DFT results

| crystal | space group | theory | surface energy [J/m2] |
|---|---|---|---|
| Hf14ZrNbO32(10-2) surface | P1, no. 1 | r2SCAN | 1.57 |